We ran DFT-r2SCAN on tetragonal CeSiO4 (I41/amd) and found that its specific heat at constant volume at 298 K is 0.456 J g⁻¹ K⁻¹.
We ran DFT-r2SCAN on melilite-type Dy2Be2GeO7 and found that its specific heat at constant volume at 298 K is 0.386 J g⁻¹ K⁻¹.
When trigonal MnSnTeO6 (P-31c) is calculated with r²SCAN+U, the specific heat at constant volume at 298 K is 0.417 J g⁻¹ K⁻¹.
We ran r²SCAN+rVV10 on orthorhombic AuAsSe (Pca21) and found that its specific heat at constant volume at 298 K is 0.203 J g⁻¹ K⁻¹.
When tetragonal Mn(AsF6)2 (I-42d) is calculated with r²SCAN+U, the specific heat at constant volume at 298 K is 0.670 J g⁻¹ K⁻¹.
We ran r²SCAN+rVV10 on monoclinic FrAuSiS3 (C2/m) and found that its specific heat at constant volume at 298 K is 0.242 J g⁻¹ K⁻¹.
We ran DFT-r2SCAN on cubic Mg4B6O12Se (I-43m) and found that its specific heat at constant volume at 298 K is 0.740 J g⁻¹ K⁻¹.
We ran DFT-r2SCAN on rhombohedral Ba7Ti2Nb4O21 (R-3m) and found that its specific heat at constant volume at 298 K is 0.387 J g⁻¹ K⁻¹.
We ran r²SCAN+U on orthorhombic La3CoO6 (Cmc21) and found that its specific heat at constant volume at 298 K is 0.366 J g⁻¹ K⁻¹.
We ran DFT-r2SCAN on swedenborgite NaBe4SbO7 and found that its specific heat at constant volume at 298 K is 0.672 J g⁻¹ K⁻¹.
When Sr2(SO3)(SO4) (Cm) is calculated with DFT-r2SCAN, the specific heat at constant volume at 298 K is 0.544 J g⁻¹ K⁻¹.
We ran DFT-r2SCAN on trigonal MgSnTeO6 (P-31c) and found that its specific heat at constant volume at 298 K is 0.442 J g⁻¹ K⁻¹.
When rhombohedral CdAlAsSe (R3m) is calculated with r²SCAN+rVV10, the specific heat at constant volume at 298 K is 0.314 J g⁻¹ K⁻¹.
When tetragonal KNa2CuO2 (I4mm) is calculated with DFT-r2SCAN, the specific heat at constant volume at 298 K is 0.726 J g⁻¹ K⁻¹.
We ran DFT-r2SCAN on Ca3Sc2(SeO3)6 (R-3c) and found that its specific heat at constant volume at 298 K is 0.568 J g⁻¹ K⁻¹.
We ran DFT-r2SCAN on monoclinic LiLaS2 (P21/c) and found that its specific heat at constant volume at 298 K is 0.428 J g⁻¹ K⁻¹.
When PtGeSe (Pca21) is calculated with DFT-r2SCAN, the specific heat at constant volume at 298 K is 0.202 J g⁻¹ K⁻¹.
We ran r²SCAN+rVV10 on orthorhombic Sr2GaAlSe5 (Cmc21) and found that its specific heat at constant volume at 298 K is 0.320 J g⁻¹ K⁻¹.
When frohbergite (FeTe2) is calculated with DFT-r2SCAN, the specific heat at constant volume at 298 K is 0.225 J g⁻¹ K⁻¹.
We ran r²SCAN+rVV10 on tetragonal Sr4SbAsO (I4mm) and found that its specific heat at constant volume at 298 K is 0.294 J g⁻¹ K⁻¹.
We ran r²SCAN+U on monoclinic La3YFe4O12 (Pm) and found that its specific heat at constant volume at 298 K is 0.439 J g⁻¹ K⁻¹.
When cubic ordered GaSb0.25As0.75 (P-43m) is calculated with r²SCAN+rVV10, the specific heat at constant volume at 298 K is 0.298 J g⁻¹ K⁻¹.
When LaGaTe2 (P21/m) is calculated with r²SCAN+rVV10, the specific heat at constant volume at 298 K is 0.210 J g⁻¹ K⁻¹.
When monoclinic CdS2O7 (P21/c) is calculated with DFT-r2SCAN, the specific heat at constant volume at 298 K is 0.557 J g⁻¹ K⁻¹.
When monoclinic ZnIn2TeS3 (P2/m) is calculated with r²SCAN+rVV10, the specific heat at constant volume at 298 K is 0.313 J g⁻¹ K⁻¹.
When monoclinic Ba2SrF8 (C2/m) is calculated with DFT-r2SCAN, the specific heat at constant volume at 298 K is 0.492 J g⁻¹ K⁻¹.
We ran r²SCAN+U on monoclinic CaMnP4O12 (C2/c) and found that its specific heat at constant volume at 298 K is 0.698 J g⁻¹ K⁻¹.
When trigonal BaRuSbO6 (P312) is calculated with DFT-r2SCAN, the specific heat at constant volume at 298 K is 0.372 J g⁻¹ K⁻¹.
When monoclinic Zn3TeS2 (Cc) is calculated with DFT-r2SCAN, the specific heat at constant volume at 298 K is 0.358 J g⁻¹ K⁻¹.
When orthorhombic K2AgBi (Cmcm) is calculated with r²SCAN+rVV10, the specific heat at constant volume at 298 K is 0.248 J g⁻¹ K⁻¹.
When Fr2CaH4 (I4/mmm) is calculated with DFT-r2SCAN, the specific heat at constant volume at 298 K is 0.246 J g⁻¹ K⁻¹.
We ran r²SCAN+rVV10 on orthorhombic CdZnTeSe (I212121) and found that its specific heat at constant volume at 298 K is 0.250 J g⁻¹ K⁻¹.